Simulation summary

Calculations on MnBe [Pm-3m] (double counting: fixed, bands: r2scan, kelvin: 600, wavelength: 5000) with r2SCAN+DMFT at 600 K with a fixed double counting yield a band gap in the paramagnetic state (DMFT optics) of 0.0 eV, a reflectivity at 5000 nm (DMFT) of 86 %, an α(5000 nm) from DMFT of 32.2 per μm, a DMFT optical spectral weight below 0.5 eV relative to band theory of 35 %, a fraction of incident solar energy absorbed by the flat metal surface in DMFT of 39 % and a light transmittance τ$_v$ (metal film, thickness 10 nm, DMFT) of 24 %.

With r2SCAN, at 300 K with vibrations, we obtain for GaBeBO$_4$ [#82] a r2SCAN volume at 300 K including vibrational effects of 8.85 A^3/atom.

With HSE06 hybrid DFT, we obtain for beta-As$_2$Te$_3$ a HSE06 conduction-band complexity factor of 6.8, a smallest principal electron effective mass (HSE06) of 0.08 m0, a largest principal electron effective mass (HSE06) of 0.28 m0, a minimum same-k energy spacing from the lowest conduction band to the next near the conduction band minimum in HSE06 of 0.39 eV, an assured electron Fermi-surface complexity factor N$_v$*K* at the HSE06 level of 1.6 and an assured electron density-of-states effective mass (HSE06) of 0.20 m0.

Calculations on TiSc$_2$N$_3$ [#164] with r2SCAN meta-GGA yield a mass per unit volume of 4.68 g/cm³, an energy above the lowest-energy combination of other phases of 1 meV atom⁻¹, an atomisation energy per atom of 6.62 eV per atom and a total DOS at the Fermi energy of 0.22 per eV per atom.